Calculated properties

Task: estimate the LAK on r²SCAN geometries result for an O atom (bonded to 1 Ga and 2 Zn; to 1 Ga and 3 Zn without the defect; 2.86 Å from the defect) at interstitial H (charge -1; as a hydroxyl; nearest metals Zn at 2.3 Å, Zn at 2.4 Å, Ga at 3.0 Å, In at 3.0 Å and Zn at 3.0 Å) in low-density amorphous InGaZnO4 (5.53 g/cm³) (remark: such values missed their lab check; a learned potential made the glass; metals trap two of the electrons, and in HSE06 such forms are almost never as stable as charge +1; includes a lasting rearrangement of the glass).
Answer: quadrupole coupling C_Q of ¹⁷O 4.44 MHz